Computed values

AgInSn (space group P4mm), at 4 GPa; DFT-r2SCAN; mean density of states in a window of roughly ±0.2 eV centred on E<sub>F</sub> 0.390 states/eV per atom
KLuTe<sub>2</sub> (space group R-3m); DFT-PBEsol (remark: without LO-TO splitting); highest optical phonon frequency at Γ 147 cm^-1
Cu5Pb (space group C2/m); DFT-PBEsol; mean density of states in a window of roughly ±0.2 eV centred on E<sub>F</sub> 0.300 states/eV per atom
In<sub>3</sub>Ga<sub>4</sub>AlN<sub>8</sub> (space group Pm); mBJ; photon energy at which the absorption coefficient reaches 10 μm⁻¹ 3.574 eV; R at 589 nm 17.52 %; real refractive index (589 nm) 2.434; optical extinction coefficient at a wavelength of 589 nm 0.105; real refractive index (193 nm) 2.422; optical extinction coefficient at a wavelength of 193 nm 0.902
NbVRu3Ge2 (space group R3m); DFT-PBEsol; mean density of states in a window of roughly ±0.2 eV centred on E<sub>F</sub> 0.113 states/eV per atom
BaSrPBr (space group R3m); N12; Voigt–Reuss–Hill shear modulus 17.14 GPa; polycrystalline Young's modulus (Hill) 43.15 GPa; c<sub>11</sub> 58.18 GPa; c<sub>12</sub> 18.15 GPa; c<sub>13</sub> 18.34 GPa
Ti2HfMoC4 (space group C2/m), on the lattice of Ti2VMoC4; DFT-r2SCAN; mean density of states in a window of roughly ±0.2 eV centred on E<sub>F</sub> 0.291 states/eV per atom; Voigt–Reuss–Hill shear modulus 247.5 GPa; polycrystalline Young's modulus (Hill) 612.1 GPa; ν<sub>H</sub> 0.236; longitudinal sound velocity v<sub>l</sub> (polycrystalline) 9.014 km/s; aggregate shear-wave velocity V<sub>S</sub> 5.295 km/s
V6CrOsRu4 (space group Immm); DFT-PBEsol; unit cell dimension a 4.170 Å; cell parameter along the b axis 5.925 Å; c 12.57 Å; density 10.18 g/cm^3; ⟨d<sub>NN</sub>⟩ 2.515 Å
Cs<sub>2</sub>CoSeSF (space group Cm), uniaxially strained by +2% along [11-20]; BEEF-vdW; calculated E<sub>g</sub> (direct) 0.898 eV
monoclinic Ga<sub>2</sub>Se<sub>3</sub>; DFT (LDA); calculated electronic band gap 0.99 eV [measured: band gap = 1.98 eV (β, 300 K, indirect, optical absorption)]
Ti<sub>4</sub>AsSb<sub>2</sub>Bi (space group P2/m); MACE-MPA-0 (machine-learned potential) (remark: without LO-TO splitting); highest optical phonon frequency at Γ 254 cm^-1
Ir<sub>3</sub>Co<sub>4</sub>Pt (space group P4mm); DFT-r2SCAN (remark: doubtful); cell volume per atom 12.9 Å3/atom
Sr<sub>5</sub>N<sub>2</sub>Se<sub>2</sub> (space group C2/m), (001) plane strained biaxially by -1.5%; DFT-PBEsol; calculated electronic band gap 0.68 eV
Ba<sub>2</sub>WCuO<sub>6</sub> (space group I4/mmm), (001) plane strained biaxially by +2%; BEEF-vdW; net spin moment 0.10 μ_B/atom
Ni<sub>12</sub>In<sub>2</sub>AlGa (space group I4/mmm); DFT-PBEsol; unit cell dimension a 5.121 Å; c 14.30 Å; density 9.127 g/cm^3; ⟨d<sub>NN</sub>⟩ 2.492 Å
Ag5Au3 (space group P2/m); DFT-HSE06; bulk modulus B<sub>0</sub> 108 GPa
Sc<sub>6</sub>Zn<sub>6</sub>SnPb<sub>2</sub> (space group C2/m); DFT-HSE06 (remark: doubtful: it includes the strain energy of another functional's geometry); formation enthalpy -0.41 eV per atom
Ni<sub>4</sub>HfSi<sub>3</sub> (space group Cmm2); DFT-PBEsol; elastic-constant Debye temperature T<sub>D</sub> 304.5 K
HfZrI<sub>4</sub>Cl<sub>2</sub> (space group C2), (001) plane strained biaxially by +2%; rev-vdW-DF2; cell volume per atom 35.8 Å3/atom
InAl<sub>3</sub>B<sub>2</sub>N<sub>6</sub> (space group P3m1), at a pressure of 10 GPa; DFT-PBEsol; cell volume per atom 9.3 Å3/atom
C12H20CoN2O12 (space group C2/m), at 2 GPa; r²SCAN+SOC; highest spin moment of any atom 2.739 Bohr magnetons; largest magnitude of the atomic orbital moment μ<sub>L</sub> 0.070 Bohr magnetons
Nb<sub>4</sub>W<sub>3</sub>Mo<sub>2</sub> (space group P-3m1); DFT-PBEsol; mean density of states in a window of roughly ±0.2 eV centred on E<sub>F</sub> 0.545 states/eV per atom
ZrSc2Pt3Cd3 (space group Amm2); r²SCAN+D3(BJ); cell volume per atom 18.9 Å3/atom
ReTa3S6Se2 (space group Imm2), biaxially strained by -3% in the (010) plane; HISS; calculated electronic band gap 0.00 eV